{"compound": "iron monosilicide", "space_group": "C2/m", "system": "double counting: fixed, bands: pbesol, kelvin: 600", "method": "PBEsol+DMFT at 600 K with a fixed double counting", "spectral weight on magnetic ions normalised to the total at the poorer edge of the DMFT energy gap, assigned 0 if there is no gap or a broad band sets it [%]": 0.00}
{"compound": "cubic perovskite strontium ferrate(IV)", "space_group": "Pm-3m", "system": "double counting: following, bands: r2scan, kelvin: 600", "method": "r²SCAN+DMFT at 600 K", "spectral weight on magnetic ions normalised to the total at the poorer edge of the DMFT energy gap, assigned 0 if there is no gap or a broad band sets it [%]": 0.00}
{"compound": "NbFe12Co3Be32", "space_group": "I-4m2", "system": "double counting: fixed, bands: pbesol, kelvin: 600", "method": "PBEsol+DMFT at 600 K with a fixed double counting", "spectral weight on magnetic ions normalised to the total at the poorer edge of the DMFT energy gap, assigned 0 if there is no gap or a broad band sets it [%]": 0.00}
{"compound": "Sc3Co2Pd4Sn3", "space_group": "I4/mmm", "system": "double counting: fixed, bands: r2scan, kelvin: 600", "method": "r²SCAN+DMFT at 600 K with a fixed double counting", "spectral weight on magnetic ions normalised to the total at the poorer edge of the DMFT energy gap, assigned 0 if there is no gap or a broad band sets it [%]": 0.00}
{"compound": "CaCoSi", "space_group": "P4/nmm", "system": "double counting: fixed, bands: r2scan, kelvin: 600", "method": "r²SCAN+DMFT at 600 K with a fixed double counting", "spectral weight on magnetic ions normalised to the total at the poorer edge of the DMFT energy gap, assigned 0 if there is no gap or a broad band sets it [%]": 0.00}
{"compound": "LuFe", "space_group": "Cmcm", "system": "double counting: fixed, bands: r2scan, kelvin: 600", "method": "r²SCAN+DMFT at 600 K with a fixed double counting", "spectral weight on magnetic ions normalised to the total at the poorer edge of the DMFT energy gap, assigned 0 if there is no gap or a broad band sets it [%]": 0.00}
{"compound": "Na5RuO4", "space_group": "C2/m", "system": "double counting: following, bands: pbesol, kelvin: 1200", "method": "PBEsol+DMFT at 1200 K", "spectral weight on magnetic ions normalised to the total at the poorer edge of the DMFT energy gap, assigned 0 if there is no gap or a broad band sets it [%]": 65}
{"compound": "MnFe3B2", "space_group": "Fdd2", "method": "PBEsol+DMFT at 600 K with a fixed double counting", "spectral weight on magnetic ions normalised to the total at the poorer edge of the DMFT energy gap, assigned 0 if there is no gap or a broad band sets it [%]": 0.00}
{"compound": "Cu12ZrV4Se16", "space_group": "I-43m", "system": "double counting: fixed, bands: r2scan, kelvin: 600", "method": "r²SCAN+DMFT at 600 K with a fixed double counting", "spectral weight on magnetic ions normalised to the total at the poorer edge of the DMFT energy gap, assigned 0 if there is no gap or a broad band sets it [%]": 0.00}
{"compound": "TiVN2", "space_group": "R-3m", "system": "double counting: following, bands: r2scan, kelvin: 600", "method": "r²SCAN+DMFT at 600 K", "spectral weight on magnetic ions normalised to the total at the poorer edge of the DMFT energy gap, assigned 0 if there is no gap or a broad band sets it [%]": 0.00}
{"compound": "Lu2TaMnC3", "space_group": "Cm", "system": "double counting: fixed, bands: r2scan, kelvin: 600", "method": "r²SCAN+DMFT at 600 K with a fixed double counting", "spectral weight on magnetic ions normalised to the total at the poorer edge of the DMFT energy gap, assigned 0 if there is no gap or a broad band sets it [%]": 0.00}
{"compound": "YCoC", "space_group": "P4_2/mmc", "system": "double counting: fixed, bands: pbesol, kelvin: 600", "method": "PBEsol+DMFT at 600 K with a fixed double counting", "spectral weight on magnetic ions normalised to the total at the poorer edge of the DMFT energy gap, assigned 0 if there is no gap or a broad band sets it [%]": 0.00}
{"compound": "Sr12Co5FeGa6As6O18", "space_group": "C222", "system": "double counting: following, bands: r2scan, kelvin: 600", "method": "r²SCAN+DMFT at 600 K", "spectral weight on magnetic ions normalised to the total at the poorer edge of the DMFT energy gap, assigned 0 if there is no gap or a broad band sets it [%]": 0.00}
{"compound": "MgFeRuSi", "space_group": "F-43m", "system": "double counting: fixed, bands: r2scan, kelvin: 600", "method": "r²SCAN+DMFT at 600 K with a fixed double counting", "spectral weight on magnetic ions normalised to the total at the poorer edge of the DMFT energy gap, assigned 0 if there is no gap or a broad band sets it [%]": 0.00}
{"compound": "FePdSb4", "space_group": "P2/m", "system": "double counting: fixed, kelvin: 600", "method": "PBEsol+DMFT at 600 K with a fixed double counting", "spectral weight on magnetic ions normalised to the total at the poorer edge of the DMFT energy gap, assigned 0 if there is no gap or a broad band sets it [%]": 0.00}
{"compound": "RbAgF3", "space_group": "Pm-3m", "system": "double counting: following, kelvin: 600", "method": "PBEsol+DMFT at 600 K", "spectral weight on magnetic ions normalised to the total at the poorer edge of the DMFT energy gap, assigned 0 if there is no gap or a broad band sets it [%]": 75}
{"compound": "Ta2V6Ru16ZnGe7", "space_group": "Fm-3m", "system": "double counting: fixed, bands: r2scan, kelvin: 600", "method": "r²SCAN+DMFT at 600 K with a fixed double counting", "spectral weight on magnetic ions normalised to the total at the poorer edge of the DMFT energy gap, assigned 0 if there is no gap or a broad band sets it [%]": 0.00}
{"compound": "Fe3CoAl4", "space_group": "Cmmm", "system": "double counting: fixed, bands: r2scan, kelvin: 600", "method": "r²SCAN+DMFT at 600 K with a fixed double counting", "spectral weight on magnetic ions normalised to the total at the poorer edge of the DMFT energy gap, assigned 0 if there is no gap or a broad band sets it [%]": 0.00}
{"compound": "FeNb4Te4", "space_group": "Ibam", "system": "double counting: fixed, bands: r2scan, kelvin: 600", "method": "r²SCAN+DMFT at 600 K with a fixed double counting", "spectral weight on magnetic ions normalised to the total at the poorer edge of the DMFT energy gap, assigned 0 if there is no gap or a broad band sets it [%]": 0.00}
{"compound": "MnCoP", "space_group": "Pnma", "system": "double counting: fixed, bands: r2scan, kelvin: 600", "method": "r²SCAN+DMFT at 600 K with a fixed double counting", "spectral weight on magnetic ions normalised to the total at the poorer edge of the DMFT energy gap, assigned 0 if there is no gap or a broad band sets it [%]": 0.00}
{"compound": "Cu4PdAl5O10", "space_group": "R-3m", "system": "double counting: following, bands: pbesol, kelvin: 600", "method": "PBEsol+DMFT at 600 K", "spectral weight on magnetic ions normalised to the total at the poorer edge of the DMFT energy gap, assigned 0 if there is no gap or a broad band sets it [%]": 0.00}
{"compound": "Zr6MnRu3Al2O2", "space_group": "P4mm", "method": "PBEsol+DMFT at 600 K with a fixed double counting", "spectral weight on magnetic ions normalised to the total at the poorer edge of the DMFT energy gap, assigned 0 if there is no gap or a broad band sets it [%]": 0.00}
{"compound": "L21 Co2HfAl", "system": "double counting: fixed, bands: r2scan, kelvin: 600", "method": "r²SCAN+DMFT at 600 K with a fixed double counting", "spectral weight on magnetic ions normalised to the total at the poorer edge of the DMFT energy gap, assigned 0 if there is no gap or a broad band sets it [%]": 0.00}
{"compound": "FeNi3Ge3As", "space_group": "Pm", "system": "double counting: fixed, bands: r2scan, kelvin: 600", "method": "r²SCAN+DMFT at 600 K with a fixed double counting", "spectral weight on magnetic ions normalised to the total at the poorer edge of the DMFT energy gap, assigned 0 if there is no gap or a broad band sets it [%]": 0.00}